First-principles data

LaSiZn in P-6m2 ((0001) in-plane biaxial strain of +2%) was studied in DFT-HSE06, where its density of states within about 0.2 eV of the Fermi level equals 0.507 states/eV per atom, its mean Fermi velocity equals 4.631 10⁵ m/s, its energy relative to the unstrained cell equals 10.65 meV/atom and its mean in-plane stress, positive in tension equals 3.679 GPa.
CoNZn3 in P4/mmm was studied in r2SCAN+SOC, where its density of states within about 0.2 eV of the Fermi level equals 0.255 states/eV per atom, its largest spin moment on one atom equals 0.929 μB and its largest orbital moment on one atom, in size equals 0.031 μB.
Pt2RhSn in P4/mmm (+1.2% [110] uniaxial strain) was studied in rev-vdW-DF2, where its density of states within about 0.2 eV of the Fermi level equals 0.625 states/eV per atom and its mean Fermi velocity equals 2.953 10⁵ m/s.
cadmium nitride in P-3m1 was studied in DFT-r2SCAN, where its density of states within about 0.2 eV of the Fermi level equals 0.087 states/eV per atom.
ordered AlP0.5As0.5 in R-3m ((0001) in-plane biaxial strain of +1.6%) was studied in DFT-r2SCAN, where its density of states within about 0.2 eV of the Fermi level equals 0.301 states/eV per atom, its energy relative to the unstrained cell equals 4.846 meV/atom and its mean in-plane stress, positive in tension equals 2.752 GPa.
Within DFT-HSE06, ZrWV4 in F-43m is found to have a density of states within about 0.2 eV of the Fermi level of 1.128 states/eV per atom, an elastic constant C11 of 172.2 GPa, an elastic constant C12 of 225.3 GPa and an elastic constant C44 of 27.11 GPa.
Within DFT-HSE06, InSbSn in P3m1 (with the lattice vectors of AuSnSb) is found to have a density of states within about 0.2 eV of the Fermi level of 0.347 states/eV per atom.
ordered Ta0.75Nb0.25W0.5Mo0.5 in Pmm2 was studied in OFR2, where its density of states within about 0.2 eV of the Fermi level equals 0.706 states/eV per atom.
Within r2SCAN+SOC, Ag3BaLu2 in P4/mmm is found to have a density of states within about 0.2 eV of the Fermi level of 0.579 states/eV per atom.
Within DFT-PBEsol, CaPdGa6 in P4/mmm is found to have a density of states within about 0.2 eV of the Fermi level of 0.260 states/eV per atom.
Al2AsIn2N2P in Pmm2 ((100) in-plane biaxial strain of +2%) was studied in DFT-r2SCAN, where its density of states within about 0.2 eV of the Fermi level equals 0.116 states/eV per atom, its energy relative to the unstrained cell equals 7.796 meV/atom and its mean in-plane stress, positive in tension equals 3.542 GPa.
Within HSE12s, PtAg5 in P4/mmm is found to have a density of states within about 0.2 eV of the Fermi level of 0.252 states/eV per atom.
Cu3Pt2 in R-3m ((0001) in-plane biaxial strain of +1.2%) was studied in DFT-HSE06, where its density of states within about 0.2 eV of the Fermi level equals 0.286 states/eV per atom, its energy relative to the unstrained cell equals 4.742 meV/atom and its mean in-plane stress, positive in tension equals 4.523 GPa.
Within rVV10, HfS3Se3Ti2 in P3m1 is found to have a density of states within about 0.2 eV of the Fermi level of 0.207 states/eV per atom, a shear modulus (Hill average) of 23.50 GPa, a Young's modulus (Hill average) of 58.51 GPa, an elastic constant C11 of 117.0 GPa, an elastic constant C12 of 26.87 GPa and an elastic constant C13 of 14.30 GPa.
Within vdW-DF-cx, C4SiTi2V in P3m1 is found to have a density of states within about 0.2 eV of the Fermi level of 0.346 states/eV per atom.
Within DFT-HSE06, C54 titanium disilicide in Fddd (uniaxial [100] strain of +2.4%, laterally clamped) is found to have a density of states within about 0.2 eV of the Fermi level of 0.275 states/eV per atom, an energy relative to the unstrained cell of 7.915 meV/atom and a uniaxial stress, positive in tension of 7.499 GPa.